DFT results

H diffusion along the coincidence interface of Mo(110) with bcc Ta(110), matched at 9:8 surface cells, rotated by 19.5°, Ta strained by 1.1% and 1.1%
functional: RPBE
remark: the same calculation in r2SCAN missed its lab check; an idealized interface; the defect probably lies lower away from the interface; an atom of the conductor has entered the other material
energy of the interstitial H above the most stable state of H there: 0.00 eV